Computed values

## Al2GeTe (#122)
HSE results
calculated band gap Eg: 1.61 eV

## Bi2ZrSnS6 (#11)
r²SCAN+rVV10 results
ΔHf: -0.83 eV per atom

## Ni6Ir (#63)
r²SCAN results
ρ_calc: 11.58 g cm⁻³
decomposition energy ΔEd (compound minus competing phases): 31 meV atom⁻¹
cohesive energy per atom: 4.98 eV per atom
DOS at EF: 1.21 per eV per atom

## Sc3N (P6322)
r²SCAN results
volume per atom: 18.1 Å3/atom